1. intermetallic Sr₂Ag₄GaSn₃ (space group P4̄m2, no. 115): r²SCAN plasma frequency 5.14 eV, rms Fermi velocity 7.67 ×10⁵ m/s, resistivity times mean free path 14.7 ×10⁻¹⁶ Ω m², lowest plasma frequency 4.39 eV, highest plasma frequency 5.47 eV, resistivity times mean free path along best axis 12.8 ×10⁻¹⁶ Ω m²
2. intermetallic SrMg₂RhGa (space group P4/mmm, no. 123): r²SCAN plasma frequency 3.46 eV, rms Fermi velocity 4.91 ×10⁵ m/s, resistivity times mean free path 22.8 ×10⁻¹⁶ Ω m², lowest plasma frequency 3.21 eV, highest plasma frequency 3.91 eV, resistivity times mean free path along best axis 17.3 ×10⁻¹⁶ Ω m²
3. LaFeNiP₂ (lanthanum iron nickel phosphide) (space group I4̄m2, no. 119): r²SCAN plasma frequency 2.50 eV, rms Fermi velocity 2.54 ×10⁵ m/s, resistivity times mean free path 21.5 ×10⁻¹⁶ Ω m², lowest plasma frequency 2.12 eV, highest plasma frequency 2.67 eV, resistivity times mean free path along best axis 19.2 ×10⁻¹⁶ Ω m²
4. intermetallic BaPdZn₂Ga (space group P4/mmm, no. 123): r²SCAN plasma frequency 3.84 eV, rms Fermi velocity 4.66 ×10⁵ m/s, resistivity times mean free path 17.8 ×10⁻¹⁶ Ω m², lowest plasma frequency 3.49 eV, highest plasma frequency 4.45 eV, resistivity times mean free path along best axis 13.6 ×10⁻¹⁶ Ω m²
5. intermetallic IrPdSn₄ (space group P4/mmm, no. 123): r²SCAN plasma frequency 5.13 eV, rms Fermi velocity 8.47 ×10⁵ m/s, resistivity times mean free path 17.1 ×10⁻¹⁶ Ω m², lowest plasma frequency 4.71 eV, highest plasma frequency 5.32 eV, resistivity times mean free path along best axis 16.1 ×10⁻¹⁶ Ω m²
6. MgNi3Al2 (space group P4/mmm): r²SCAN plasma frequency 5.97 eV, rms Fermi velocity 5.94 ×10⁵ m/s, resistivity times mean free path 8.71 ×10⁻¹⁶ Ω m², lowest plasma frequency 5.38 eV, highest plasma frequency 6.24 eV, resistivity times mean free path along best axis 7.60 ×10⁻¹⁶ Ω m²
7. intermetallic NbRh₃Sn₂ (space group Imma, no. 74): r²SCAN plasma frequency 3.07 eV, rms Fermi velocity 4.01 ×10⁵ m/s, resistivity times mean free path 22.3 ×10⁻¹⁶ Ω m², lowest plasma frequency 1.79 eV, highest plasma frequency 3.80 eV, resistivity times mean free path along best axis 16.5 ×10⁻¹⁶ Ω m²
8. intermetallic HfNbZn₂ (space group P4/mmm, no. 123): r²SCAN plasma frequency 4.81 eV, rms Fermi velocity 5.38 ×10⁵ m/s, resistivity times mean free path 12.1 ×10⁻¹⁶ Ω m², lowest plasma frequency 3.68 eV, highest plasma frequency 5.29 eV, resistivity times mean free path along best axis 9.80 ×10⁻¹⁶ Ω m²
9. ZrAgB (zirconium silver boride) (space group P3̄m1, no. 164): r²SCAN plasma frequency 2.79 eV, rms Fermi velocity 3.41 ×10⁵ m/s, resistivity times mean free path 24.0 ×10⁻¹⁶ Ω m², lowest plasma frequency 2.15 eV, highest plasma frequency 3.06 eV, resistivity times mean free path along best axis 20.3 ×10⁻¹⁶ Ω m²
10. CeSi2 (space group I41/amd): r²SCAN plasma frequency 4.40 eV, rms Fermi velocity 4.71 ×10⁵ m/s, resistivity times mean free path 13.2 ×10⁻¹⁶ Ω m², lowest plasma frequency 4.31 eV, highest plasma frequency 4.57 eV, resistivity times mean free path along best axis 12.4 ×10⁻¹⁶ Ω m²
11. MgRuP (magnesium ruthenium phosphide) (space group Pnma, no. 62): r²SCAN plasma frequency 3.69 eV, rms Fermi velocity 4.35 ×10⁵ m/s, resistivity times mean free path 16.7 ×10⁻¹⁶ Ω m², lowest plasma frequency 3.11 eV, highest plasma frequency 4.63 eV, resistivity times mean free path along best axis 10.7 ×10⁻¹⁶ Ω m²
12. intermetallic VPdAu (space group I4mm, no. 107): r²SCAN plasma frequency 2.92 eV, rms Fermi velocity 3.58 ×10⁵ m/s, resistivity times mean free path 22.5 ×10⁻¹⁶ Ω m², lowest plasma frequency 2.84 eV, highest plasma frequency 2.95 eV, resistivity times mean free path along best axis 21.4 ×10⁻¹⁶ Ω m²